{"compound": "SiH3SiH2 adsorbed on Mo(321) precovered with 6.3 I per nm²", "system": "1.11 nm² cell", "method": "r2SCAN+rVV10//rev-vdW-DF2", "remark": "the same calculation in rev-vdW-DF2 missed its lab check on clean surfaces; the layer rearranges into a higher form than its reference, and a lower one may exist; an adsorbate has partly split; an adsorbed state may be short-lived", "change in adsorption energy from the clean surface (positive if weaker) [eV]": 1.81}
{"compound": "bare Co(0001) surface", "system": "N atom (bonded to 3 Co of the surface) of adsorbed atomic N, θ = 1.19 nm⁻²", "method": "r2SCAN ΔSCF on r2SCAN+rVV10 geometries", "remark": "not checked against measurements", "core-level N 1s binding-energy shift (relative to N bonded to 3 H in gaseous NH3, after adding the adsorbate-free surface's work function) [eV]": -4.30, "initial-state part of the N 1s shift (relative to N bonded to 3 H in gaseous NH3, after adding the adsorbate-free surface's work function) [eV]": 1.86, "final-state (screening) part of the N 1s shift (relative to N bonded to 3 H in gaseous NH3, after adding the adsorbate-free surface's work function) [eV]": -6.16}
{"compound": "gaseous Ti(NMe2)3(O2CH)⁺", "system": "doublet, cation of: tris(dimethylamido)(formato)titanium", "method": "ωB97X-D3(BJ)", "zero-point energy [eV]": 7.376}
{"compound": "amorphous InGaZnO4 with 6.9 OH/nm²", "system": "band of the O-H stretch of OH bonded to two Ga (one mode per cell) at the reacting site after the step O-GaMe2* + H2O → O-GaMe(OH)* + CH4 (earlier: GaMe3 binds at O-H and loses Me as CH4), cell area 1.2 nm²", "method": "r2SCAN+rVV10", "remark": "such values missed their lab check in r2SCAN+rVV10; one small patch, and a learned potential made the glass; the product may have lower forms", "harmonic wavenumber [cm-1]": 3814, "anharmonic wavenumber (Morse estimate) [cm-1]": 3627, "harmonic wavenumber with D in place of H [cm-1]": 2777}
{"compound": "Nb(CH3)3Cl2* → Nb(CH3)2Cl2* + CH3* on Si-terminated NbSi2(10-12) with 3.3 N(CH3)2 nm⁻² preadsorbed", "system": "surface cell area 1.53 nm²", "method": "rev-vdW-DF2", "remark": "this method missed its lab check on clean surfaces' barriers; the layer rearranges into a higher form than its reference, and a lower one may exist; the search may have missed a lower arrangement of the layer", "activation barrier from the adsorbed reactant [eV]": 0.22, "energy of the transition state relative to the gas-phase reactant [eV]": -0.65, "energy of the transition state less that on the clean surface, both relative to the gas [eV]": 0.90}
{"compound": "hafnium oxide (HfO2)", "space_group": "Pca21", "system": "Ta_Hf–H_i complex, charge -1, spin 1/2, about C1 symmetry, nucleus: O with 2 Hf at 2.05 to 2.11 Å, 1 Ta at 2.06 Å and 1 H at 2.28 Å, 2.06 Å from the atom with the most spin", "method": "r2SCAN on HSE06 geometries", "remark": "the electron may be partly the host's own", "quadrupole coupling eQVzz/h of ¹⁷O [MHz]": 2.64, "net spin on the atom (in its Voronoi cell) [electrons]": 0.054}
{"compound": "amorphous Ga-Zn oxide (Ga:Zn = 1:1)", "system": "Zn atom (neighbours O at 1.83 and 2.01 Å; H at 1.54 Å; nearest metal Ga at 3.03 Å; 1.54 Å from the defect) at an O vacancy holding one H (charge +1; as H on metal; the missing O was bonded to 1 Ga and 3 Zn; nearest metals Zn at 2.0 Å, Zn at 2.0 Å, Ga at 2.1 Å, Zn at 2.1 Å and Ga at 3.2 Å)", "method": "LAK on r2SCAN geometries", "remark": "such values missed their lab check; a learned potential made the glass", "quadrupole coupling C_Q of ⁶⁷Zn [MHz]": 51.1, "field-gradient asymmetry η": 0.76}
{"compound": "amorphous indium-gallium oxide (1:5 In:Ga)", "system": "In atom (neighbours O at 2.03, 2.07, 2.08, 2.14 and 2.32 Å; nearest metal Ga at 2.99 Å; 2.76 Å from the defect) at interstitial H (charge +1; as a hydroxyl; nearest metals Ga at 2.5 Å, Ga at 2.6 Å, In at 2.8 Å, Ga at 2.8 Å and In at 2.9 Å)", "method": "HSE06 ΔSCF on r2SCAN geometries", "remark": "not checked against measurements; a learned potential made the glass; without the cell's charged background, about 0.2 eV higher per unit of positive charge", "core-level In 3d binding-energy shift (relative to its element's mean in the defect-free film) [eV]": 0.37}
{"compound": "(0001) surface of β-Si3N4 with NH2 and NH coverages of 6.0 and 6.0 nm⁻²", "system": "N atom (in a molecule with no bond to the surface; bonded to 2 C and Zr; accepting an H bond from N; one of 3 alike) of intact adsorbed ZrCp(NMe2)3, θ = 0.67 nm⁻²", "method": "HSE06 ΔSCF on r2SCAN+rVV10 geometries", "remark": "not checked against measurements", "core-level N 1s binding-energy shift (relative to N bonded to 2 C and Zr in gaseous ZrCp(NMe2)3, a mean over 3 such atoms) [eV]": -0.54}
{"compound": "(100)-oriented HfF4 surface", "system": "ligand transfer F* + WCl6 → Cl* + WFCl5, which hands Cl to a top Hf atom (originally bonded to 6 F), 1.52 nm² surface cell", "method": "transition-state theory on HSE06-D3(BJ)//r2SCAN+rVV10", "remark": "r2SCAN+rVV10 missed its lab check on barriers", "log10 of the rate of crossing the barrier in s⁻¹ (from the gas at 1 Torr, per free site, 150 °C)": 0.2, "log10 of the rate of crossing the barrier in s⁻¹ (from the gas at 1 Torr, per free site, 250 °C)": 0.2, "log10 of the rate of crossing the barrier in s⁻¹ (from the gas at 1 Torr, per free site, 350 °C)": 0.2, "log10 of the rate constant of crossing the barrier in s⁻¹ (from the adsorbed state, 150 °C)": 2.4, "log10 of the rate constant of crossing the barrier in s⁻¹ (from the adsorbed state, 250 °C)": 4.3, "log10 of the rate constant of crossing the barrier in s⁻¹ (from the adsorbed state, 350 °C)": 5.6}
{"compound": "gaseous WCl5(py)⁻", "system": "triplet, anion of: pentachloro(pyridine)tungsten", "method": "ωB97X-D3(BJ)", "shortest W-Cl distance (center to ligand) [Å]": 2.360, "longest W-Cl distance (center to ligand) [Å]": 2.366, "W-N distance [Å]": 2.229, "smallest Cl-W-Cl angle [degrees]": 90, "largest Cl-W-Cl angle [degrees]": 174, "smallest Cl-W-N angle [degrees]": 87}
{"compound": "in-layer Cu interstitial defect in free-standing ML 2H-MoSe2", "method": "r2SCAN+rVV10", "remark": "the same atoms are lower as another defect; not checked against measurements", "formation energy when neutral (from fcc Cu) [eV]": 4.84}